DFT results

Calculations on LuGeTe₃ (space group P-31m, No. 162) with rVV10+SOC (remark: doubtful: the gap is so narrow that the bands may be inverted) yield a conduction-band effective mass of 0.33 m₀.
Calculations on La3O4At (space group P4/mmm) with r2SCAN yield a conduction-band effective mass of 1.42 m₀.
With r2SCAN, we obtain for Ca₂SrS₃ (space group P-3m1, No. 164) a conduction-band effective mass of 0.42 m₀.
Calculations on Hg3Ga3TeSe2I3 (space group P31m) with rVV10 (remark: doubtful: the gap is so narrow that the bands may be inverted) yield a conduction-band effective mass of 0.12 m₀.
With r2SCAN, we obtain for GaAlAg₂O₄ (space group P-3m1, No. 164) (1 + 1 superlattice) a conduction-band effective mass of 0.41 m₀.
Calculations on Cs2Au2ZnHgTe4 (space group C222) with r2SCAN yield a conduction-band effective mass of 0.34 m₀.
Calculations on Hf₂N₂AtBr (space group C2/c, No. 15) with HSE06+D3(BJ) yield a conduction-band effective mass of 0.45 m₀.
Calculations on PbMg3Zn2Se6 (space group Cm) with r2SCAN yield a conduction-band effective mass of 1.70 m₀.
With AK13, we obtain for NaAsS₂ (space group Pm, No. 6) a conduction-band effective mass of 0.37 m₀.
With TASK, we obtain for SnSi₂Ge₃ (space group Cm, No. 8) a conduction-band effective mass of 0.20 m₀.
Calculations on Pt₂SnS₄Se₂ (space group P3m1, No. 156) with optB88-vdW yield a conduction-band effective mass of 0.51 m₀.
With optB88-vdW, we obtain for Pb6STe5 (space group C2/m) (remark: doubtful) a conduction-band effective mass of 0.14 m₀.
With r2SCAN+D4, we obtain for Cu₈SeO₃ (space group F-43m, No. 216) a conduction-band effective mass of 0.67 m₀.
Calculations on InTlNa₂I₄ (space group P2/m, No. 10) with mTASK (remark: doubtful) yield a conduction-band effective mass of 0.64 m₀.
Calculations on Y₂SeH₄ (space group R-3m, No. 166) with HSEsol yield a conduction-band effective mass of 0.49 m₀.
Calculations on Ca₂Sr₃BaO₆ (space group C2/m, No. 12) with PBEsol (remark: doubtful) yield a conduction-band effective mass of 0.52 m₀.